Computed values

HSE12s predicts that the (100) face of K2CdSnS4 in I-42m, #121 (15.4 Å film) has an electron affinity of 3.41 eV.

HISS gives a two-dimensional structure of In7GaSe5S3 in Pm, #6 (1 layer) (remark: doubtful) an electron affinity of 4.01 eV.

HLE17 predicts that the (110) face of HgZnSSe in P2221, #17 (12.2 Å film) has an electron affinity of 5.42 eV.

r2SCAN gives a two-dimensional structure of nickel diselenide an electron affinity of 4.94 eV.

rMS-RPBEl predicts that the (110) face of Al2SSe2 in Imm2, #44 (10.8 Å film) has an electron affinity of 3.73 eV.

r2SCAN+D4 gives the (010) face of In4HgSe3 in Pmn21, #31 (8.0 Å film) an electron affinity of 3.65 eV.

r2SCAN+SOC predicts that the (110) face of LaZrTe3 in C2/m, #12 (7.8 Å film) has an electron affinity of 4.48 eV.

HSE06 gives the (100) surface of Ba2MgS2I2 in I4/mmm (12.4 Å film) an electron affinity of 2.02 eV.

In the lab, Lu2O3 (Ia-3) shows an electron affinity of 2 eV. r2SCAN predicts that the (0001) face of lutetium(III) oxide in R-3c, #167 (9.8 Å film) has an electron affinity of 1.03 eV.

Experimentally, HfO2 (phase not stated) has an electron affinity of 2.7 eV. PBEsol gives the (100) surface of HfO2 in Pmn21 (6.8 Å film) an electron affinity of 2.17 eV.

vdW-DF-C09 predicts that the (11-20) face of SrAg2Te2 in P-3m1, #164 (6.9 Å film) has an electron affinity of 2.98 eV.

r2SCAN+rVV10 predicts that a sheet of Sn2ZrF8 in C2/m (1 layer) has an electron affinity of 2.01 eV.

r2SCAN predicts that the (100) face of CsAc2F7 in Cmmm, #65 (3.9 Å film) has an electron affinity of 1.90 eV.

HSE06 gives the (110) face of Ba2AuP in Fm-3m, #225 (16.5 Å film) an electron affinity of 2.23 eV.

r2SCAN+rVV10 predicts that the (010) surface of PbCdSn2Te4 in C2/m (8.8 Å film) has an electron affinity of 4.14 eV.

rMS-RPBEl predicts that the (11-20) face of SrPtPoO6 in P312, #149 (10.8 Å film) has an electron affinity of 5.04 eV.

PBEsol gives the (010) face of FrRbCu2Te2 in Cm, #8 (8.7 Å film) an electron affinity of 2.47 eV.

PBEsol gives the (100) surface of AgIn2PSe2 in I-4m2 (8.4 Å film) an electron affinity of 4.59 eV.

TM gives the (001) face of YWN3 in C2/c, #15 (8.7 Å film) an electron affinity of 3.82 eV.

HSE06 predicts that a two-dimensional structure of Zr3Se4Te2 (remark: doubtful) has an electron affinity of 4.85 eV.

SG4 predicts that a (11-20) thin film of FrLuS2 (about 8 Å thick (on the ordered crystal's own axes), with Rb for the outermost Fr) has an electron affinity of 1.89 eV.

HSE06 predicts that the (010) face of KCl2 in C2/m, #12 (10.8 Å film) has an electron affinity of 3.03 eV.

PBEsol+U predicts that the (010) face of nickel(II) metavanadate in Amm2, #38 (10.7 Å film) has an electron affinity of 5.93 eV.

r2SCAN+rVV10 gives the (010) face of Ga6P5Sb in Cm, #8 (17.6 Å film) an electron affinity of 4.37 eV.